1. cubic boron monoarsenide, sulfur at the arsenic position (S_As), neutral, 1 unpaired electron, 1e20 defects/cm³: HSE06 (partly with r²SCAN force constants) + T-matrix and Boltzmann transport (remark: the same calculation in r2SCAN missed its lab check; leaves out scattering by the defect's spin or reorientation; from a small supercell, whose images affect the defect strongly; the force constants are rough) average phonon-defect scattering rate at 1.5 THz due to force-constant changes only 0.30 ns⁻¹, average phonon-defect scattering rate at 2 THz due to force-constant changes only 1.1 ns⁻¹, average phonon-defect scattering rate at 3 THz due to force-constant changes only 8.5 ns⁻¹, average phonon-defect scattering rate at 4 THz due to force-constant changes only 51 ns⁻¹, average phonon-defect scattering rate at 6 THz due to force-constant changes only 37 ns⁻¹, average phonon-defect scattering rate at 8 THz due to force-constant changes only 40 ns⁻¹
2. hydroxylated monoclinic HfO2(001), with 7.6 bridging OH per nm², band of the O-H stretch of hydrogen-bonded OH bonded to two Hf (the higher in wavenumber of 2 such; one mode per cell) at the reacting site after the step O-H* + O-HfCl3* → (O)2HfCl2* + HCl (earlier: HfCl4 binds at O-H and loses Cl as HCl; one surface proton had also moved), 1.1 nm² cell: PBEsol (remark: the product may have lower forms) average length of the stretching bonds 1.009 angstrom
3. iridium (space group Fm-3m), randomly distributed Ar_Ir substitutional defects, 2.9 per 100 lattice sites: PBEsol electronic density of states at the Fermi energy, N(E_F) 0.92 states/(eV atom)
4. Si dangling bond (backed by two Si and one O) with added F near the interface of HfO2/SiO2 on Si(001) (model 2), 0.6 Å into the Si from interface 1, the upper (001) face of Si against SiO2: HSE06 (remark: one site in one model; the site was built around H, so may be tight; a lower structure may be missing; not checked against measurements) fluorine binding energy at ε_F = ε_VBM(Si), taking interstitial F at a depth of 6.6 Å in Si as the reference (positive when binding is favourable) 2.74 eV, fluorine binding energy relative to its interstitial position 6.6 Å into the silicon (Fermi energy at the centre of the Si band gap, positive if favourable) 3.55 eV, E_b (relative to F_i at 6.6 Å depth in Si, E_F = E_C of Si, positive if bound) 3.56 eV
5. diffusion of the pair of substitutional Cu and a vacancy on Rh sites in bulk CsCl-type RhAl: RPBE (remark: not checked against measurements) activation energy for migration 3.10 eV
6. amorphous SiO₂ surface with an OH density of 4.1 nm⁻², reaction O-H* + O-Ni(iPr-amd)* → (O)2Ni* + HiPr-amd (later ligand exchange; following O-H* + Ni(iPr-amd)2 → O-Ni(iPr-amd)* + HiPr-amd; the grafted Ni is bonded to one O of the surface; iPr-amd = N,N'-diisopropylacetamidinato), 1.45 nm² cell: rev-vdW-DF2//r²SCAN+rVV10 (remark: not checked against measurements; one patch of a glass that a learned potential made) reaction energy to separated products at the most favorable site found 2.12 eV
7. oxygen vacancy (V_O) close to the interface between amorphous La₂O₃ and amorphous HfO₂, 1.3 Å into the amorphous HfO2 from interface 1, at a site bonded to 3 Hf + 1 La: HSE06 (remark: one site in one model) total spin magnetic moment (q = -2) 0.00 Bohr magnetons, closest Hf–Hf distance across the vacancy at charge -2 3.20 angstrom
8. amorphous oxide with a metal composition of In:Ga:Zn = 2:1:1, O atom (bonded to 1 In, 2 Ga and 1 Zn; 2.91 Å from the defect) at interstitial H (charge -1; as H on metal; nearest metals In at 1.8 Å, In at 1.9 Å, Zn at 2.7 Å, Zn at 3.0 Å and In at 3.2 Å): LAK on r²SCAN geometries (remark: such values missed their lab check; a learned potential made the glass; usually not the lowest form at this charge) oxygen-17 quadrupolar coupling C_Q -1.13 MHz
9. ZnMgSe₂ (space group P-4m2), zirconium at the magnesium position (Zr_Mg), an ordered alloy: HSE06 (remark: less sure for a partly filled d or f shell; the host's gap may be too narrow) (+1/+2) thermodynamic transition level above the valence band edge 1.53 eV, (+1/+2) thermodynamic transition level below the conduction band edge 1.42 eV, (0/+1) thermodynamic transition level above the valence band edge 2.64 eV, (0/+1) thermodynamic transition level below the conduction band edge 0.30 eV
10. a-GaZnO (Ga:Zn = 1:2), O atom (neighbours Ga at 1.84 Å (which has 4 O), Ga at 1.88 Å (4 O), Ga at 1.96 Å (5 O)), defect-free, quenched sample 5, 1 eV broadening, energy scale calibrated to ZnO's measured peak: r²SCAN with half a core hole (remark: not checked against measurements; a learned potential made the glass) O K-edge XAS peak cross-section (1st of 3 peaks) 1.23 Mb, σ_abs at O K-edge peak 2 of 3 1.25 Mb, O K-edge NEXAFS cross section at the 3rd of 3 maxima 0.67 Mb
11. amorphous oxide with a metal composition of In:Ga:Zn = 2:3:1, O atom (bonded to 2 In and 1 Ga; 3.84 Å from the defect) at interstitial H (charge +1; as a hydroxyl; nearest metals Ga at 2.5 Å, In at 2.7 Å, In at 2.9 Å, Zn at 3.1 Å and Ga at 3.1 Å): HSE06 on r²SCAN geometries (remark: such values missed their lab check; a learned potential made the glass) oxygen-17 quadrupolar coupling C_Q 5.32 MHz
12. β-Si3N4 (space group P63/m), Mg on Si's site next to Ti on Si's site, net spin 0 μB at charge 0 and 1 μB at charge -1, in a metastable form at charge -1: HSE06 (remark: such energies were too low in their lab check) E_em^vert (e⁻ capture, initial q = 0) 1.55 eV, vertical photoionization energy for hole emission from charge state 0 4.22 eV